DFT results

| Compound | Case | Functional | Remark | Result |
|---|---|---|---|---|
| adsorbate-free Ta(110) | surface Ta atom (bonded to 10 Ta, and to Ti of the adsorbate; level with the adsorbate-free surface's top heavy atom) beside the adsorbed product of the step Ti(NMe2)4 → Ti(NMe2)3* + NMe2*, coverage 0.81 per nm² | r²SCAN ΔSCF on r²SCAN+rVV10 geometries | its lab check passed, but had no case like this; the product may have lower forms | Ta 4f7/2 BE (vs. E_F, one-point calibration to experiment) 21.76 eV; XPS chemical shift of Ta 4f7/2 from the substrate component 0.19 eV; ΔBE_initial(Ta 4f7/2) vs. substrate peak 0.22 eV; final-state term of ΔE_B(Ta 4f7/2) relative to the substrate peak -0.03 eV |
| bare θ-TaN(0001), ending in Ta | surface Ta atom (bonded to 3 N, and to 2 C, O and Mo of the adsorbate; level with the adsorbate-free surface's top heavy atom) beside reacted Mo(CO)6 (split into C5MoO5 (on Ta) and CO (on Ta)), coverage 1.12 per nm² | r²SCAN ΔSCF on r²SCAN+rVV10 geometries | its lab check passed, but had no case like this; the surface is metastable, as it has a lower form; its calibration, in a metal, may not carry over; other products may be lower | Ta 4f7/2 BE (vs. E_F, one-point calibration to experiment) 23.36 eV |